crystal & symmetry & system & theory & remark & result \\
\hline
SrNbNO2 & P4mm & Si dopant on a N site, on 1 of 8 sublattice sites & SCAN+rVV10 & doubtful & total spin moment per cell 0.334 Bohr magnetons; maximum local spin moment 0.075 Bohr magnetons \\
Cs3Li3As2 & R-3m & Sn dopant on an As site, on 1 of 8 sublattice sites & r²SCAN & - & total spin moment per cell 1 Bohr magnetons; maximum local spin moment 0.189 Bohr magnetons \\
Mo2S3Te & Pmm2 & neutral Mo vacancy defect (site 4 of 4), 24 atoms per supercell & r²SCAN & doubtful: the moment doesn't fit the electron count, so bands are partly filled on this k-mesh & total spin moment per cell 2.854 Bohr magnetons; maximum local spin moment 0.296 Bohr magnetons \\
La4MnOSe6 & P63mc & S dopant on a Se site (5-fold site), on 1 of 12 sublattice sites & GGA-PBEsol & - & total spin moment per cell 10 Bohr magnetons; maximum local spin moment 4.179 Bohr magnetons \\
α-AgGaO2 & - & Ge dopant on an Ag site, on 1 of 7 sublattice sites & r2SCAN+D3(BJ)-ATM & - & total spin moment per cell 1 Bohr magnetons; maximum local spin moment 0.163 Bohr magnetons \\
wurtzite ZnTe & - & Nb dopant on a Zn site, on 1 of 18 sublattice sites & r2SCAN+D3(BJ) & - & total spin moment per cell 3 Bohr magnetons; maximum local spin moment 1.969 Bohr magnetons \\
BaNiO3 & P63mc & Mg dopant on a Ni site, on 1 of 6 sublattice sites & DSH & - & total spin moment per cell 2 Bohr magnetons; maximum local spin moment 1.281 Bohr magnetons \\
PbCl2-type CaF2 & - & Er dopant on a Ca site, on 1 of 8 sublattice sites & TM & - & total spin moment per cell 2.093 Bohr magnetons; maximum local spin moment 2.116 Bohr magnetons \\
zinc-blende CdSe & F-43m & Ru substituting for Cd, 1 in 16 & HSE & - & total spin moment per cell 2 Bohr magnetons; maximum local spin moment 1.523 Bohr magnetons \\
ceria (CeO2) & Fm-3m & W dopant on a Ce site, on 1 of 16 sublattice sites & GGA-PBEsol & - & total spin moment per cell 2 Bohr magnetons \\
tetragonal SrHfO3 & I4/mcm & Sc substituting for Sr, 1 in 6 & WC & - & total spin moment per cell 0.939 Bohr magnetons; maximum local spin moment 0.733 Bohr magnetons \\
CsCaHF2 & P4/mmm & Bi substituting for Ca, 1 in 6 & GGA-PBEsol & - & total spin moment per cell 1 Bohr magnetons; maximum local spin moment 0.171 Bohr magnetons \\
LiFeSn2O6 & C2/c & Ru dopant on a Fe site, on 1 of 4 sublattice sites & vdW-DF-cx & not the ground state & total spin moment per cell 16 Bohr magnetons; maximum local spin moment 4.005 Bohr magnetons \\
Li2SO4 & Cmcm & neutral Li-on-S antisite defect, 42 atoms per supercell & r2SCAN+rVV10 & - & total spin moment per cell 5 Bohr magnetons; maximum local spin moment 1.249 Bohr magnetons \\
Ba2LaRuO6 & R-3 & F substituting for O, 1 in 18 & GGA-PBEsol & not the ground state & total spin moment per cell 8 Bohr magnetons; maximum local spin moment 1.537 Bohr magnetons \\
Hf2GeSiO8 & C2 & La dopant on a Hf site (site 1 of 2), on 1 of 4 sublattice sites & GGA-PBEsol & doubtful: it relaxed to a cell whose proportions differ from the given one's by over 8% & total spin moment per cell 0.998 Bohr magnetons; maximum local spin moment 0.122 Bohr magnetons \\
rock-salt CdS & Fm-3m & Ti substituting for Cd, 1 in 27 & GGA-PBEsol & doubtful: the moment doesn't fit the electron count, so bands are partly filled on this k-mesh & total spin moment per cell 1 Bohr magnetons; maximum local spin moment 0.781 Bohr magnetons \\
HfVF6 & Fm-3m & Nb substituting for V, 1 in 4 & HSE & doubtful: a missing or small moment may come from starting with too little spin, or none & total spin moment per cell 6 Bohr magnetons \\
MnFe2Al & I4/mmm & Ni dopant on a Fe site, on 1 of 16 sublattice sites & GGA-PBEsol & doubtful: the moment doesn't fit the electron count, so bands are partly filled on this k-mesh & total spin moment per cell 0.950 Bohr magnetons; maximum local spin moment 2.312 Bohr magnetons \\
KBr3 & R-3m & neutral K vacancy defect, 32 atoms per supercell & GGA-PBEsol & doubtful: the moment doesn't fit the electron count, so bands are partly filled on this k-mesh & total spin moment per cell 0.760 Bohr magnetons; maximum local spin moment 0.036 Bohr magnetons \\
KScIn2Br6 & R3 & Pb dopant on an In site (site 2 of 2), on 1 of 6 sublattice sites & AM05 & - & total spin moment per cell 1 Bohr magnetons; maximum local spin moment 0.463 Bohr magnetons \\
La2CrIr3P4 & P-4m2 & neutral La vacancy, 30-atom cell & GGA-PBEsol & not the ground state; doubtful & total spin moment per cell 5.741 Bohr magnetons \\
KCa2O6I & R3 & neutral Ca vacancy defect (site 1 of 2), 40 atoms per supercell & BLYP & - & total spin moment per cell 2 Bohr magnetons; maximum local spin moment 0.299 Bohr magnetons \\
ZrTiSi2O8 & Cm & Nb dopant on a Ti site, on 1 of 4 sublattice sites & optB88-vdW & doubtful: the moment doesn't fit the electron count, so bands are partly filled on this k-mesh & total spin moment per cell 0.848 Bohr magnetons; maximum local spin moment 0.402 Bohr magnetons \\